Calculated properties

compound & space group & theory & lowest Γ-point phonon frequency excluding acoustic modes (imaginary reported as negative) [cm-1] \\
\hline
BiScSe₃ & P2₁/m & SevenNet-l3i5 (machine-learned potential) & 35.68 \\
LiNaS₄Ta₂ & P3̄m1 & SevenNet-0 (machine-learned potential) & 36.12 \\